Crystal  Case  Functional  Remark  Change in adsorption energy from the clean surface (positive if weaker) [eV]
N2 adsorbed on Ru(0001) precovered with 1.3 dmbd per nm²  1.59 nm² cell, dmbd: 2,3-dimethylbutadiene  optB88-vdW//rev-vdW-DF2  the same calculation in rev-vdW-DF2 missed its lab check on clean surfaces; the clean surface's cell may differ in width  -0.02